First-principles data

Mn$_3$VCr$_3$Ru (No. 47) / GGA-PBEsol (remark: doubtful) / density: 8.375 g/cm³ / mean distance to the nearest neighbour: 2.441 Å / lattice constant a: 2.866 Å / lattice constant b: 4.049 Å / lattice constant c: 8.079 Å / mean distance from V to its 8 nearest neighbours: 2.492 Å
Pd$_2$PtAgO$_6$ (No. 65) / r²SCAN / density: 8.798 g/cm³ / mean distance to the nearest neighbour: 2.020 Å / lattice constant a: 7.278 Å / lattice constant b: 10.24 Å / lattice constant c: 3.099 Å / mean distance from Pt to its 4 nearest neighbours: 1.965 Å
Ga$_3$SiCP$_2$N (No. 6) / r²SCAN / density: 4.496 g/cm³ / mean distance to the nearest neighbour: 2.045 Å / lattice constant a: 5.773 Å / lattice constant b: 3.415 Å / lattice constant c: 6.093 Å / β of the conventional cell: 90.08 °
CaCu$_2$Au$_2$Al$_8$ (No. 12) / r²SCAN / density: 6.126 g/cm³ / mean distance to the nearest neighbour: 2.650 Å / lattice constant a: 10.35 Å / lattice constant b: 8.897 Å / lattice constant c: 5.284 Å / β of the conventional cell: 120.1 °
ZnCuSn$_2$O$_6$ (No. 146) / r²SCAN / density: 6.740 g/cm³ / mean distance to the nearest neighbour: 2.039 Å / lattice constant a: 5.303 Å / lattice constant c: 14.03 Å / mean distance from Zn to its 6 nearest neighbours: 2.162 Å / mean distance from Cu to its 6 nearest neighbours: 2.129 Å
CaPb$_2$SnTeS$_3$ (No. 6) / r²SCAN / density: 5.928 g/cm³ / mean distance to the nearest neighbour: 2.826 Å / lattice constant a: 7.456 Å / lattice constant b: 4.259 Å / lattice constant c: 7.489 Å / β of the conventional cell: 110.2 °
Zr$_2$Ag$_3$PdSn$_2$ (No. 224) / r²SCAN / density: 9.221 g/cm³ / mean distance to the nearest neighbour: 2.918 Å / lattice constant a: 6.739 Å / mean distance from Pd to its 8 nearest neighbours: 2.918 Å / mean distance from Ag to its 8 nearest neighbours: 2.918 Å
Li$_2$RaGeTe$_2$Se$_2$ (No. 42) / HSE / density: 5.036 g/cm³ / mean distance to the nearest neighbour: 2.656 Å / lattice constant a: 10.08 Å / lattice constant b: 10.68 Å / lattice constant c: 8.891 Å / mean distance from Se to its 3 nearest neighbours: 2.640 Å
Ir$_2$Te$_3$ (No. 60) / GGA-PBEsol / density: 11.44 g/cm³ / mean distance to the nearest neighbour: 2.626 Å / lattice constant a: 9.550 Å / lattice constant b: 6.794 Å / lattice constant c: 6.868 Å / mean distance from Te to its 4 nearest neighbours: 2.670 Å
Y$_6$Co$_3$PdAu$_2$C$_3$ (No. 12) / r²SCAN / density: 7.708 g/cm³ / mean distance to the nearest neighbour: 2.327 Å / lattice constant a: 10.09 Å / lattice constant b: 7.054 Å / lattice constant c: 7.910 Å / β of the conventional cell: 107.4 °
ScInGaCrO$_6$ (No. 146) / HSE / density: 5.771 g/cm³ / mean distance to the nearest neighbour: 1.990 Å / lattice constant a: 5.180 Å / lattice constant c: 14.02 Å / mean distance from In to its 6 nearest neighbours: 2.197 Å / mean distance from Ga to its 6 nearest neighbours: 2.011 Å
TiTa$_4$NbGe$_3$ (No. 146) / GGA-PBEsol / density: 11.39 g/cm³ / mean distance to the nearest neighbour: 2.613 Å / lattice constant a: 5.649 Å / mean distance from Nb to its 6 nearest neighbours: 2.701 Å / mean distance from Ta to its 6 nearest neighbours: 2.708 Å